Simulation summary

EuO$_6$Ra$_2$U (P2$_1$/c) by r2SCAN -> calculated band gap 0.00 eV
Ca$_2$FeNPd (P4/mmm) by r2SCAN -> width of hyperbolic range 0.00 eV, mean interband ε2 from 800 to 2500 nm 20
C$_6$H$_5$Ag$_2$ClO$_5$S (P2$_1$/c) by r2SCAN+rVV10 -> electron mass (along b) 4.9 m_e, electron mass (at 15° from the normal to the ab plane) 6.6 m_e, electron mass (at 15° from a) 12 m_e
C$_{14}$H$_{13}$NO$_6$Zn (P$\bar{1}$) by r2SCAN+rVV10 -> hole density of states mass 6.0 m_e, effective density of valence states at 300 K 3.7e+20 per cm³, distance to the next valence band 0.00 eV
AlGa$_2$La (Ama2) by r2SCAN -> electrons per atom (filled shells, Ga 4p) 2.0, band centre from the Fermi level (filled shells, Ga 4p) -2.98 eV, electrons per atom (filled shells, Al 3p) 2.0, band centre from the Fermi level (filled shells, Al 3p) -3.05 eV
GePd$_2$Zr (Cmcm) by r2SCAN -> unscreened plasma energy of free electrons 3.97 eV, least unscreened plasma energy over polarisations 3.22 eV, lowest plasmon 16.41 eV, sunlight absorbed by an opaque piece 46 %, daylight through a 10 nm film 21 %, width of hyperbolic range 0.00 eV
MgMnO$_{12}$P$_3$Ti (Cc) by r2SCAN+U shifted to the HSE06 gap -> refractive index at 589 nm (nearly perpendicular to the ab plane) 1.81, refractive index at 589 nm (at 9° from a) 1.85, refractive index at 589 nm (along b) 1.86
PbYb$_2$ (P6$_3$/mmc) by r2SCAN -> reflectance (450 nm) 56 %, reflectance (550 nm) 56 %, reflectance (633 nm) 50 %, reflectance (650 nm) 49 %